Computed values

Within SevenNet-l3i5 (machine-learned potential), Fe2Co4AlZn (space group P4/nmm) is found to have a G_Hill of 49.91 GPa, a polycrystalline Young's modulus (Hill) of 136.6 GPa, a single-crystal elastic constant C11 of 284.7 GPa, a single-crystal elastic constant C12 of 74.43 GPa, a single-crystal elastic constant C13 of 162.0 GPa and a single-crystal elastic constant C33 of 191.7 GPa.
Ni₃Ti₅ (space group P4/mmm) was studied in SevenNet-0 (machine-learned potential), where its G_Hill equals 27.56 GPa, its polycrystalline Young's modulus (Hill) equals 77.79 GPa, its single-crystal elastic constant C11 equals 176.2 GPa, its single-crystal elastic constant C12 equals 133.6 GPa, its single-crystal elastic constant C13 equals 132.1 GPa and its single-crystal elastic constant C33 equals 165.4 GPa.
CeNi (space group Pm-3m) was studied in MACE-MPA-0 (machine-learned potential), where its G_Hill equals 14.95 GPa, its polycrystalline Young's modulus (Hill) equals 41.98 GPa, its ΔE (vs. Cmcm phase) equals 81.32 meV/atom, its VRH Poisson's ratio equals 0.404, its longitudinal wave speed c_L in a polycrystal equals 3.327 km s⁻¹ and its transverse wave speed c_T in a polycrystalline solid equals 1.335 km s⁻¹.
Ne (space group Fm3̄m) was studied in rVV10, where its G_Hill equals 1.71 GPa, its polycrystalline Young's modulus (Hill) equals 4.45 GPa, its single-crystal elastic constant C11 equals 4.91 GPa, its single-crystal elastic constant C12 equals 3.12 GPa and its single-crystal elastic constant C44 equals 2.63 GPa.
Zn₂HgCdS₄ (space group Pm) was studied in Stillinger-Weber (force field), where its G_Hill equals 27.58 GPa, its polycrystalline Young's modulus (Hill) equals 73.40 GPa, its VRH Poisson's ratio equals 0.331, its longitudinal wave speed c_L in a polycrystal equals 4.521 km s⁻¹, its transverse wave speed c_T in a polycrystalline solid equals 2.275 km s⁻¹ and its elastic-constant Debye temperature T_D equals 269.9 K.
Within PET-OMat-S (machine-learned potential), Pt₂Y₂O₅ (space group P4₂/m) is found to have a G_Hill of 43.61 GPa, a polycrystalline Young's modulus (Hill) of 118.7 GPa, a single-crystal elastic constant C11 of 201.1 GPa, a single-crystal elastic constant C12 of 91.56 GPa, a single-crystal elastic constant C13 of 104.5 GPa and a single-crystal elastic constant C33 of 300.1 GPa.
Within MACE-MPA-0 (machine-learned potential), AlLi₂Ba (space group Cmcm) is found to have a G_Hill of 9.14 GPa, a polycrystalline Young's modulus (Hill) of 23.59 GPa, a VRH Poisson's ratio of 0.290, a longitudinal wave speed c_L in a polycrystal of 3.445 km s⁻¹, a transverse wave speed c_T in a polycrystalline solid of 1.874 km s⁻¹ and an elastic-constant Debye temperature T_D of 204.0 K.
Ba₃SiO (space group Imma) was studied in DFT (PBEsol), where its G_Hill equals 16.66 GPa, its polycrystalline Young's modulus (Hill) equals 44.21 GPa, its VRH Poisson's ratio equals 0.327, its longitudinal wave speed c_L in a polycrystal equals 3.572 km s⁻¹, its transverse wave speed c_T in a polycrystalline solid equals 1.811 km s⁻¹ and its elastic-constant Debye temperature T_D equals 194.9 K.
PbBaTe₂ (space group P4/mmm) was studied in DFT (PBEsol), where its G_Hill equals 18.25 GPa, its polycrystalline Young's modulus (Hill) equals 47.02 GPa, its single-crystal elastic constant C11 equals 63.90 GPa, its single-crystal elastic constant C12 equals 39.81 GPa and its single-crystal elastic constant C13 equals 8.70 GPa.
Within MACE-MPA-0 (machine-learned potential), Li₂SiTe₃ (space group Imm2) (remark: doubtful: the cell is unstable against strain in DFT) is found to have a G_Hill of 7.47 GPa, a polycrystalline Young's modulus (Hill) of 19.94 GPa, a VRH Poisson's ratio of 0.335, a longitudinal wave speed c_L in a polycrystal of 2.780 km s⁻¹, a transverse wave speed c_T in a polycrystalline solid of 1.385 km s⁻¹ and an elastic-constant Debye temperature T_D of 148.6 K.
Co7Ge (space group Fm-3m) was studied in PET-OMat-S (machine-learned potential), where its G_Hill equals 78.62 GPa, its polycrystalline Young's modulus (Hill) equals 198.7 GPa, its single-crystal elastic constant C11 equals 200.1 GPa, its single-crystal elastic constant C12 equals 110.0 GPa, its single-crystal elastic constant C44 equals 114.1 GPa and its VRH Poisson's ratio equals 0.264.
Within PET-OMat-S (machine-learned potential), Al₄NiCoIr₂ (space group P4mm) is found to have a G_Hill of 101.9 GPa, a polycrystalline Young's modulus (Hill) of 260.1 GPa, a single-crystal elastic constant C11 of 305.9 GPa, a single-crystal elastic constant C12 of 133.2 GPa, a single-crystal elastic constant C13 of 146.6 GPa and a single-crystal elastic constant C33 of 279.6 GPa.
Ba4AsO6 (space group R-3c) was studied in HSE06 hybrid DFT, where its G_Hill equals 33.19 GPa, its polycrystalline Young's modulus (Hill) equals 84.45 GPa, its single-crystal elastic constant C11 equals 118.8 GPa, its single-crystal elastic constant C12 equals 45.06 GPa, its single-crystal elastic constant C13 equals 22.03 GPa and its single-crystal elastic constant C33 equals 140.0 GPa.
Within MACE-MPA-0 (machine-learned potential), CuSc₂O₄ (space group I4/mmm) is found to have a G_Hill of 42.05 GPa, a polycrystalline Young's modulus (Hill) of 115.0 GPa, a single-crystal elastic constant C11 of 329.2 GPa, a single-crystal elastic constant C12 of 188.6 GPa, a single-crystal elastic constant C13 of 24.76 GPa and a single-crystal elastic constant C33 of 238.2 GPa.
Within PET-OMat-S (machine-learned potential), La4InSnGe4 (space group P4/m) is found to have a G_Hill of 26.50 GPa, a polycrystalline Young's modulus (Hill) of 68.86 GPa, a single-crystal elastic constant C11 of 72.87 GPa, a single-crystal elastic constant C12 of 42.68 GPa, a single-crystal elastic constant C13 of 47.41 GPa and a single-crystal elastic constant C33 of 103.4 GPa.
Ca2AuZn2 (space group Immm) was studied in PET-OMat-S (machine-learned potential), where its G_Hill equals 17.78 GPa, its polycrystalline Young's modulus (Hill) equals 47.19 GPa, its VRH Poisson's ratio equals 0.327, its longitudinal wave speed c_L in a polycrystal equals 3.431 km s⁻¹, its transverse wave speed c_T in a polycrystalline solid equals 1.740 km s⁻¹ and its elastic-constant Debye temperature T_D equals 204.0 K.